Simulation summary

At the RPBE on r²SCAN geometries level, slip by [001] on (110) in cubic NiAl [Pm-3m, cubic] (under 3% tensile strain along the plane's normal, counting the work against that constant stress) (remark: not checked against measurements) shows a unstable stacking fault energy (also relaxed sideways) of 516 mJ/m².

According to RPBE on r²SCAN geometries, slip by 1/3[-12-10] on (10-10) in hexagonal Ru [P63/mmc, hexagonal] (under 2% compressive biaxial strain in the plane) (remark: not checked against measurements) has a unstable stacking fault energy (relaxed only along the normal) of 959 mJ/m².

According to LDA on r²SCAN geometries, slip by 1/6[-1-12] on (111) in cubic TiN [Fm-3m, cubic] (remark: not checked against measurements) has a unstable stacking fault energy (relaxed only along the normal) of 1778 mJ/m² and a fault energy after the whole slip (relaxed only along the normal) of 1096 mJ/m².

At the HSE06 on r²SCAN geometries level, slip by 1/2[1-10] on (111) in InP [F-43m] (in the shuffle set, under 3% compressive strain along the plane's normal, counting the work against that constant stress) (remark: not checked against measurements) shows a unstable stacking fault energy (relaxed only along the normal) of 1048 mJ/m².